{"compound": "MnP-type PdSi", "space_group": "Pnma", "method": "rev-vdW-DF2", "density of electronic states g(E) within roughly 0.4 eV on either side of the Fermi level [states/eV per atom]": 0.283}
{"compound": "TaPd", "space_group": "P4/nmm", "system": "Be replacing Pd, 1/16 substitution", "method": "HSE", "density of electronic states g(E) within roughly 0.4 eV on either side of the Fermi level [states/eV per atom]": 0.409}
{"compound": "BaYPd₂Ga₂", "space_group": "P3̄m1", "system": "(112̄0)-oriented surface, 9.0 Å thick layer", "method": "r²SCAN", "computed band gap [eV]": 0.00}
{"compound": "V₃Al", "space_group": "Pm3̄n", "system": "Re replacing Al, 25% Re-doped", "method": "PBEsol+DMFT", "largest persistent d-electron local moment in the paramagnet [μB]": 0.298, "max. d-shell μ_inst [μB]": 1.902}
{"compound": "Mg₅Rh₆Cu", "space_group": "Immm", "system": "(001)-oriented surface, 6.5 Å thick layer", "method": "GGA-PBEsol", "surface formation energy [J/m²]": 1.79}
{"compound": "TiMoCo₆", "space_group": "P4/mmm", "system": "neutral Ti-on-Co antisite (next to 8 Co and 4 Ti), relative to the pure elements, supercell of 32 atoms", "method": "PET-OMat-S (machine-learned potential)", "defect formation enthalpy ΔH_f [eV]": 0.21}
{"compound": "ordered Sn₀.₃₇₅Ge₀.₆₂₅Se₀.₂₅Te₀.₇₅", "space_group": "Cm", "system": "neutral Sn vacancy (site 3 of 3), relative to the pure elements, supercell of 48 atoms", "method": "r²SCAN", "defect formation enthalpy ΔH_f [eV]": 0.67}
{"compound": "hexagonal perovskite Ba₅Ta₄O₁₅", "system": "Cs replacing Ba (site 1 of 3), 1/5 substitution", "method": "HSE", "computed energy gap between occupied and unoccupied states [eV]": 0.000, "net magnetic moment of the simulation cell (spin only) [μB]": 1, "largest atomic spin magnetic moment [μB]": 0.201}
{"compound": "Ba2PbBr3I3", "space_group": "P-62m", "method": "AM05", "Debye temperature from elastic constants [K]": 160.2}
{"compound": "wolframite-type InNbO₄", "method": "mBJ", "computed widest band gap in the vicinity of the Fermi level [eV]": 4.332, "computed energy gap between occupied and unoccupied states [eV]": 4.332}
{"compound": "HfMn₈Al₃", "space_group": "P3m1", "system": "Sn replacing Al (next to 3 Al, 1 Hf and 12 Mn), 1/9 substitution", "method": "r²SCAN+rVV10", "remark": "doubtful", "density of electronic states g(E) within roughly 0.4 eV on either side of the Fermi level [states/eV per atom]": 0.764, "spin polarization P close to the Fermi level [%]": -35.81, "net magnetic moment of the simulation cell (spin only) [μB]": 21.81, "largest atomic spin magnetic moment [μB]": 3.280}
{"compound": "BaAu₂In", "space_group": "R3̄m", "system": "neutral In self-interstitial, cell size N_atoms = 32", "method": "MS1", "density of electronic states g(E) within roughly 0.4 eV on either side of the Fermi level [states/eV per atom]": 0.524}